Compound  Space group  Case  Method  Remark  Result
bixbyite indium oxide  -  Zn-for-In substitution (Zn_In), on the In site with 6 O neighbours at a mean 2.19 Å, net spin 2 μB at charge +1 and 1 μB at charge 0  HSE06  the same atoms are lower as another defect; such values missed their lab check  relaxation energy in charge state +1, from the equilibrium geometry of charge state 0 0.66 eV; electron–phonon coupling strength (Huang–Rhys factor) in charge state +1, from the geometry of charge state 0 21; 1D effective phonon energy ħΩ, charge +1, +1/0 CCD 25 meV; relaxation energy in charge state 0, from the equilibrium geometry of charge state +1 1.14 eV; electron–phonon coupling strength (Huang–Rhys factor) in charge state 0, from the geometry of charge state +1 34; 1D effective phonon energy ħΩ, charge 0, +1/0 CCD 30 meV
4H-silicon carbide  P6_3mc, No. 186  vacancy-Si pair (V_C–Si_C), on the quasi-cubic site of C and the quasi-cubic site of C, net spin 0 μB at charge +2 and 1 μB at charge +1  DD-r²SCAN  such values missed their lab check  relaxation energy in charge state +2, from the equilibrium geometry of charge state +1 0.54 eV; electron–phonon coupling strength (Huang–Rhys factor) in charge state +2, from the geometry of charge state +1 14; 1D effective phonon energy ħΩ, charge +2, +2/+1 CCD 35 meV; relaxation energy in charge state +1, from the equilibrium geometry of charge state +2 0.54 eV; electron–phonon coupling strength (Huang–Rhys factor) in charge state +1, from the geometry of charge state +2 13; 1D effective phonon energy ħΩ, charge +1, +2/+1 CCD 36 meV
quartz (silica)  P3_221, No. 154  Li-N pair (Li_i–N_O), net spin 1 μB at charge -1 and 0 μB at charge -2, in a metastable form at charge -2  HSE06  one charge is never the lowest (negative U); the pair isn't bound at some charges; from an extrapolated curve; such values missed their lab check  relaxation energy in charge state -2, from the equilibrium geometry of charge state -1 2.14 eV; electron–phonon coupling strength (Huang–Rhys factor) in charge state -2, from the geometry of charge state -1 45
wurtzite ZnO  P63mc  Sb on Zn's site, net spin 0 μB at charge +3 and 1 μB at charge +2, in a metastable form at charge +3  HISS  one charge is never the lowest (negative U); from an extrapolated curve; such values missed their lab check  relaxation energy in charge state +2, from the equilibrium geometry of charge state +3 0.92 eV; electron–phonon coupling strength (Huang–Rhys factor) in charge state +2, from the geometry of charge state +3 18